DFT results

crystal  system  theory  average nearest-neighbor distance ⟨d<sub>NN</sub>⟩ [Å]  distance between the outermost atomic planes [Å]  a-axis length [Å]  cell length b [Å]  average of the 2 shortest interatomic distances from the Te site [Å]
As<sub>2</sub>Te<sub>3</sub>  sheet  GGA-PBEsol  2.598  3.203  4.272  12.92  2.660